First-principles data

Formula  Symmetry  System  Method  Result
LiLuMo₃O₈  P6₃mc  -  r²SCAN+U  calculated electronic band gap 2.09 eV
RbRh5S8  C2/m  -  HSE  calculated electronic band gap 1.43 eV
AlGa₁₂InN₁₄  Pmc2₁  -  derived from HSE06 and from r²SCAN's bands fitted to HSE06's (with spin-orbit coupling)  calculated electronic band gap E_g with SOC included 2.96 eV
ordered AgIn₀.₅Ga₀.₅Te₂  I4̄2m  temperature: 300  Boltzmann equation in PET-MAD, on a structure that the potential relaxed and DFT didn't  mean LTC at 300 K (phonon Boltzmann equation, machine-learned force field) 2.23 W m⁻¹ K⁻¹; lattice contribution to the thermal conductivity at 300 K, maximum over all directions (Boltzmann transport, machine-learnt potential) 2.34 W m⁻¹ K⁻¹; lattice thermal conductivity along the least conductive direction at 300 K (BTE, machine-learned potential) 1.99 W m⁻¹ K⁻¹; ratio of maximum to minimum directional lattice thermal conductivity at 300 K from the Boltzmann transport equation with a machine learning interatomic potential 1.18; Tr(κ_L)/3 of the isotope-pure crystal at 300 K from the phonon Boltzmann equation with an ML interatomic potential 2.24 W m⁻¹ K⁻¹; average fractional linewidth Γ/ω at T = 300 K from the phonon BTE with an ML potential 3.30 %
ordered BeTe₀.₂₅S₀.₇₅  I4̄2m  -  r²SCAN+rVV10  shear modulus of elasticity 61 GPa; Young's modulus (Y) 148 GPa
Rb2Zn3Sn2Sb6  I-43m  temperature: 600, bands: hse06, carriers: holes, doping: 19  perturbation theory (r²SCAN)  ion-clamped dielectric constant passed to AMSET 18.9
IrO₁₂Y₆  R3̄  -  r²SCAN  cell volume per atom 13.5 Å3/atom
Zn2AuInTe4  I-4  temperature: 300  Boltzmann equation in r²SCAN+rVV10  r2SCAN BTE lattice thermal conductivity at 300 K, averaged over x, y and z 1.04 W m⁻¹ K⁻¹; κ_lat along the lowest-conductivity axis (T = 300 K, BTE, r²SCAN) 0.88 W m⁻¹ K⁻¹; κ_L anisotropy (max/min) at 300 K from the r²SCAN phonon BTE 1.27; mean phonon Γ/ω at 300 K (r2SCAN BTE) 4.56 %; relative coherence contribution to the lattice thermal conductivity at 300 K (BTE, r2SCAN) 9.99 %
AlNOZn  Pmc2₁  -  r²SCANh  calculated electronic band gap 3.30 eV
Cu₂Te₄TiZn  P3₁  temperature: 900, bands: hse06, carriers: holes, doping: 19  strained cells' levels (r²SCAN, without spin-orbit coupling)  DP constant for holes 1.2 eV
Al₂GdLaO₆  R32  -  r²SCAN  calculated electronic band gap 4.21 eV
O₉P₂Sb₂Tl₂  P2₁/c  (001) facet  GGA-PBEsol  surface energy γ 0.16 J/m²